Within MACE-MPA-0 (machine-learned potential), tetragonal Ta5Rh4Pt in P4/mmm is found to have an elastic tensor component C44 of 92.02 GPa, a Hill-averaged Poisson ratio of 0.352, a longitudinal sound velocity vl (polycrystalline) of 4.688 km s⁻¹, an aggregate shear-wave velocity VS of 2.239 km s⁻¹ and a Debye temperature from elastic constants of 297.2 K. Within MACE-MPA-0 (machine-learned potential), the tetragonal TiCo3Al2(110) surface in P4/mmm (4.1 Å slab) is found to have a surface energy σ of 1.91 J/m^2. The (11-20) surface of Ir2Co5 in R-3m (3.9 Å film) was studied in r²SCAN, where its vacuum work function equals 4.49 eV. A chlorine dopant on a carbon site in trigonal AlNbCN in P3m1 (on 1 of 9 sublattice sites) was studied in SevenNet-l3i5 (machine-learned potential), where its energy of substitution equals -0.29 eV. Within N12, the tetragonal YRhPO(101) surface in P4/nmm (10.5 Å slab) is found to have a computed energy gap of 0.00 eV. monoclinic Mg2Hg6SeSTe6 in Pm was studied in HSE (remark: doubtful: it includes the strain energy of another functional's geometry), where its ΔH_mix relative to MgHg3SeTe3 (R3m) and MgHg3STe3 (R3m) equals -0.885 meV/atom. An antimony dopant on a sulfur site (site 2 of 3) in monoclinic Zn6S3Se2Te in Cm (on 1 of 9 sublattice sites) was studied in MACE-MPA-0+D3(BJ) (machine-learned potential), where its energy of substitution equals 2.45 eV. Within r²SCAN+D3(BJ), a 2D sheet of monoclinic SbAsO3 in P21/c (1 monolayer) is found to have a formation enthalpy of -1.31 eV/atom. the orthorhombic InGa2As2Sb(100) surface in Imm2 (8.4 Å slab) was studied in r²SCAN, where its ionization energy equals 4.94 eV. The (10-11) surface of AuAg4 in R-3m (9.9 Å film) was studied in vdW-DF-C09 (remark: doubtful: it includes the strain energy of another functional's geometry), where its surface energy σ equals 1.51 J/m^2. A neutral V-on-Hf antisite in HfTa4VC4 in R-3m (40-atom cell, from the pure elements) was studied in GGA-PBEsol, where its E_form equals 1.37 eV. Within vdW-DF3-opt2, Ba8CuGa2 in C2/m is found to have a computed energy gap of 0.00 eV. Within N12, the hexagonal CsSnBi(10-10) surface in P63mc (4.0 Å slab) (remark: doubtful: it includes the strain energy of another functional's geometry) is found to have a surface energy σ of 0.23 J/m^2. the orthorhombic GaInAs2(110) surface in Pmc21 (10.7 Å slab) was studied in LAK, where its conduction band minimum below the vacuum level equals 3.88 eV. the cubic V2WFe(110) surface in Fm-3m (10.4 Å slab) was studied in MACE-MPA-0 (machine-learned potential), where its surface energy σ equals 2.72 J/m^2. Within GGA-PBEsol, CaPdAuAg in I-4m2 is found to have a density of states within about 0.4 eV of the Fermi energy of 0.270 states/eV per atom.